Formula; Symmetry; Method; Result
Nb₃B₃C; Cmcm; DFT-r2SCAN; "colour CIELAB (L*) 80; colour CIELAB (a*) 1; colour CIELAB (b*) 0.00; colour CIELAB (C*) 1"
In₃Ag₂Sc₃; P6̄2m; DFT-r2SCAN; "states at the Fermi level per eV per atom of its element (Sc 3d) 0.89; states at the Fermi level per eV per atom of its element (Ag 4d) 0.059; states at the Fermi level per eV per atom of its element (In 5s) 0.041; states at the Fermi level per eV per atom of its element (In 5p) 0.33"
Y3CuZn; Cmcm; DFT-r2SCAN; bulk modulus 60 GPa
ZnPt₃Sc₄; R3̄m; DFT-r2SCAN; "width of hyperbolic range 0.00 eV; mean interband ε2 from 800 to 2500 nm 28"
Ga₄Cu₂Sc₃; C2/m; DFT-r2SCAN; "mean Bader basin volume (Sc) 11.6 Å³; mean Bader basin volume (Cu) 18.1 Å³; mean Bader basin volume (Ga) 20.2 Å³"
BaNb2O3(PO4)2; R-3m; r2SCAN shifted to the HSE06 gap; "refractive index at long wavelengths 1.89; electronic permittivity 3.58; refractive index at 589 nm 1.95; birefringence at long wavelengths 0.029; birefringence at 589 nm 0.050; Abbe number 20"
Cr₅InS₈; C2/m; r2SCAN shifted to the HSE06 gap; "refractive index at 589 nm (at 21° from a) 3.40; refractive index at 589 nm (at 35° from c) 3.56; refractive index at 589 nm (along b) 3.66"
Zn₂Pd₂Ba; Fddd; DFT-r2SCAN; "permittivity at 633 nm (ε1) -4.1; permittivity at 633 nm (ε2) 14"
ZnCuMgLa; F4̄3m; DFT-r2SCAN; bulk modulus 60 GPa
Sr2CaYTe4; P2/m; r2SCAN+rVV10; "shear modulus 27.6 GPa; Young's modulus 68.7 GPa; Poisson ratio 0.25; density 5.10 g/cm³; hydrostatic bulk modulus 45.0 GPa; universal anisotropy index 1.4"
SnBaRb₂Se₄; I4̄2m; r2SCAN+rVV10 shifted to the HSE06 gap; "onset of direct absorption at 1 per μm 2.83 eV; theoretical onset above band gap 0.03 eV; onset of direct absorption at 10 per μm 3.22 eV; direct absorption at 589 nm 0.00 per μm; efficiency of an ideal solar cell 0.5 μm thick by direct absorption 6.7 %"
BiPbNaS₃; P2₁/m; r2SCAN+rVV10; formation energy -0.8 eV per atom